Cl3 I3 K2 Re1 (Fmm2, No. 42) was studied in DFT-r2SCAN (remark: doubtful: it includes the strain energy of another functional's geometry), where its enthalpy of mixing ΔH_mix from the Fm-3m end members K2ReI6 and K2ReCl6 equals 23.27 meV atom⁻¹.